Simulation summary

LAK gives SnHfGeSiO8 (space group Imm2, #44) a hole mass (harmonic mean over directions) of 1.652 m_e.